{"compound": "Cd7S2Se2Te3", "space_group": "R3m", "method": "PBEsol+D3(BJ)", "remark": "doubtful: it includes the strain energy of another functional's geometry", "formation energy [eV per atom]": -0.39}
{"compound": "Zr2S2SeTe", "space_group": "P3m1, No. 156", "method": "LAK", "remark": "doubtful: it includes the strain energy of another functional's geometry", "formation energy [eV per atom]": -1.51}
{"compound": "NiCuIn", "space_group": "Imma, No. 74", "method": "SevenNet-0 (machine-learned potential)", "formation energy [eV per atom]": 0.02}
{"compound": "CaPt2Ge2", "space_group": "I4/mmm", "method": "GGA-PBEsol", "formation energy [eV per atom]": -0.75}